Simulation summary

Task: estimate the r2SCAN+SOC result for the (100) surface of Ga3PBi2 [Imm2] (6.4 Å film) (remark: doubtful).
Answer: density of states within about 0.2 eV of the Fermi level 0.121 states/eV per atom

Q: What does PBEsol give for WMo [Cmme]?
A: The density of states within about 0.2 eV of the Fermi level is 0.550 states/eV per atom and the mean Fermi velocity is 7.364 10⁵ m/s.

Q: What does PBEsol give for the (100) surface of VReSi4 [C2/m] (7.7 Å film)?
A: The density of states within about 0.2 eV of the Fermi level is 0.675 states/eV per atom.

Q: What does PBEsol give for a thin (111)-oriented layer of Hf1 Ir3 (about 9 Å thick)?
A: The density of states within about 0.2 eV of the Fermi level is 1.073 states/eV per atom.

Q: What does PBEsol give for Cu2 Te2 Tl1 [I4/mmm]?
A: The density of states within about 0.2 eV of the Fermi level is 0.321 states/eV per atom.

Task: estimate the r2SCAN result for a (100) slab of Al2 Ni1 Pt1 [I4/mmm] (8.3 Å film).
Answer: density of states within about 0.2 eV of the Fermi level 0.338 states/eV per atom

Q: What does RPBE give for Mo2 Ta1 [Fmmm]?
A: The density of states within about 0.2 eV of the Fermi level is 0.505 states/eV per atom and the mean Fermi velocity is 7.849 10⁵ m/s.

Task: estimate the PW91 result for a 2D slab of Mo1 Re1 S4 [Cm] (3 layers).
Answer: density of states within about 0.2 eV of the Fermi level 0.459 states/eV per atom